{"compound": "RbHgScF6", "space_group": "Pmmm", "system": "spin-restricted", "method": "r2SCAN+rVV10", "E_form [eV/atom]": -3.11}
{"compound": "Nb2S2F", "space_group": "I4/mmm", "method": "DFT (PBE)", "E_form [eV/atom]": -1.40}
{"compound": "Sr3Ho2O6", "space_group": "R-3c", "method": "HSE06 hybrid DFT", "E_form [eV/atom]": -3.10}
{"compound": "SrSO4", "space_group": "P6222", "method": "r2SCAN meta-GGA", "E_form [eV/atom]": -2.40, "observed": "SrSO4 (Pnma): formation enthalpy = -1445.7 kJ/mol (298 K)"}
{"compound": "Ba2Lu2O4Te", "space_group": "Cmmm", "method": "DFT (PBE)", "E_form [eV/atom]": -2.85}
{"compound": "SrRhH7", "space_group": "C2", "method": "DFT-LDA", "E_form [eV/atom]": -0.47}
{"compound": "defect chalcopyrite zinc thiogallate", "method": "r2SCAN+D4", "E_form [eV/atom]": -0.90}
{"compound": "YNb2Si2", "space_group": "I4/mmm", "method": "r2SCAN meta-GGA", "E_form [eV/atom]": -0.74}